the aqueous cleavage of the Y-O bond of Y(OH)F(H2O)-OY(OH)2(H2O) (a cluster model of Y2O3) by H2O2 (keeping its O-O bond), 3 further explicit waters, etchant at 1 mol/L, a path on which the metal first binds the new group / ωB97M-V/C-PCM//B3LYP-D4 (remark: this method missed its lab check; includes the metal's uptake of water; the metal may hold too few waters; forms with a further bridge, which can be much lower, were left out) / ΔG of the reactant complex vs. separated reactants (25 °C) -87.0 kJ/mol / Gibbs energy of activation for TS1 measured from the separated reactants (Y-O formation and H transfer, 25 °C) -70.7 kJ/mol / free energy at 25 °C of the intermediate with the bond unbroken and a new non-aqua ligand on the metal centre, relative to the isolated reactants -133.9 kJ/mol / free energy of the second transition state (Y–O bond breaking) relative to the isolated reactants at 25 °C -77.2 kJ/mol / product-complex free energy at 25 °C, referenced to the free reactants -58.1 kJ/mol
SiO2/4H-SiC stack with (0001) and (000-1) interfaces (model 2), C atom (bonded to 1 H at 1.08 Å and 3 Si at 2.00 to 2.01 Å; 0.5 Å into the amorphous SiO2 from the interface at the Si face (0001) of 4H-SiC) in a stack / r2SCAN ΔSCF on HSE06 geometries (remark: atoms' shifts narrowly missed their lab check; one small model of the interface; includes this model's interface dipole) / C 1s core-level shift with respect to the mean binding energy in the 4H-SiC interior 0.41 eV
a-InGaZnO4 (cooling rate 270 K/ps), O atom (bonded to 1 In, 2 Ga and 1 Zn at 1.86 to 2.43 Å), melt-quench model no. 8, without defects / r²SCAN (remark: such values missed their lab check; a learned potential made the glass) / ¹⁷O C_Q 3.43 MHz / quadrupolar asymmetry parameter ηQ 0.75
wurtzite GaN with Sc on an Ga site paired with a vacant N site at the 180° domain wall on (10-10), zigzag inversion domain boundary (IDB*), charge state q = +1, defect at fractional coordinates (0.333, 0.667, 0) and (-0.333, 0.333, 0) of the non-polar parent cell, one defect per 99 Å² of wall, planar wall motion / HSE06 on r2SCAN+rVV10 geometries (remark: not checked against measurements) / ΔE‡ for motion of the undefected domain wall, same area of wall 3.425 eV